pristine Mo(110) compared to a-SiO2 with a surface OH density of 4.1 per nm², initial uptake of MoCl5 after the inhibitor 1-hexyne (100 Pa; a layer with a one-molecule gap in each cell wherever it stays), precursor at 10 Pa
functional: transition-state theory on rev-vdW-DF2//r2SCAN+rVV10 (no better than guessing on published processes)
remark: this method missed its lab check on sticking probabilities; first steps on ideal surfaces, not a film's selectivity; one patch of a glass that a learned potential made; the slab has a lower form; this approach missed its lab check on selectivity; uptake on Mo(110) is rough; uptake on SiO2 may be too low
log10 of the ratio of the uptake rate on Mo(110) to that on SiO2 at 250 °C: -2.1
log10 of the ratio of the uptake rate on Mo(110) to that on SiO2 at 400 °C: -2.4